{"formula": "hafnium tin selenide HfSnSe4", "sg": "No. 10", "xc": "r²SCAN+rVV10", "reflectance (450 nm) [%]": 27, "reflectance (550 nm) [%]": 32, "reflectance (633 nm) [%]": 36, "reflectance (650 nm) [%]": 36}
{"formula": "intermetallic Mg5Bi", "sg": "No. 59", "xc": "r2SCAN", "reflectance (450 nm) [%]": 76, "reflectance (550 nm) [%]": 78, "reflectance (633 nm) [%]": 78, "reflectance (650 nm) [%]": 78}
{"formula": "intermetallic Sr3RhIn3Sn2", "sg": "No. 189", "xc": "r2SCAN", "reflectance (450 nm) [%]": 48, "reflectance (550 nm) [%]": 49, "reflectance (633 nm) [%]": 56, "reflectance (650 nm) [%]": 56}
{"formula": "BaInGa3", "sg": "I4mm", "xc": "r2SCAN", "reflectance (450 nm) [%]": 61, "reflectance (550 nm) [%]": 58, "reflectance (633 nm) [%]": 58, "reflectance (650 nm) [%]": 59}
{"formula": "Co2VAl", "sg": "Fm-3m", "xc": "r2SCAN", "reflectance (450 nm) [%]": 66, "reflectance (550 nm) [%]": 67, "reflectance (633 nm) [%]": 60, "reflectance (650 nm) [%]": 58}
{"formula": "Ca2MgAu7", "sg": "P-4m2", "xc": "r2SCAN", "reflectance (450 nm) [%]": 47, "reflectance (550 nm) [%]": 57, "reflectance (633 nm) [%]": 61, "reflectance (650 nm) [%]": 61}
{"formula": "iron chromium germanide Fe2CrGe", "sg": "No. 216", "xc": "r2SCAN", "reflectance (450 nm) [%]": 46, "reflectance (550 nm) [%]": 49, "reflectance (633 nm) [%]": 55, "reflectance (650 nm) [%]": 57}
{"formula": "intermetallic RuRhPd", "sg": "No. 129", "xc": "r2SCAN", "reflectance (450 nm) [%]": 74, "reflectance (550 nm) [%]": 78, "reflectance (633 nm) [%]": 81, "reflectance (650 nm) [%]": 81}
{"formula": "hafnium ruthenium gallium boride Hf2Ru5GaB2", "sg": "No. 127", "xc": "r2SCAN", "reflectance (450 nm) [%]": 47, "reflectance (550 nm) [%]": 44, "reflectance (633 nm) [%]": 44, "reflectance (650 nm) [%]": 44}
{"formula": "intermetallic ScPd4Ga2Al", "sg": "No. 166", "xc": "r2SCAN", "reflectance (450 nm) [%]": 44, "reflectance (550 nm) [%]": 48, "reflectance (633 nm) [%]": 46, "reflectance (650 nm) [%]": 47}
{"formula": "intermetallic Ag3Au", "sg": "No. 47", "xc": "r2SCAN", "reflectance (450 nm) [%]": 67, "reflectance (550 nm) [%]": 92, "reflectance (633 nm) [%]": 94, "reflectance (650 nm) [%]": 94}
{"formula": "hafnium rhodium arsenide Hf2Rh5As", "sg": "No. 55", "xc": "r2SCAN", "reflectance (450 nm) [%]": 52, "reflectance (550 nm) [%]": 54, "reflectance (633 nm) [%]": 54, "reflectance (650 nm) [%]": 54}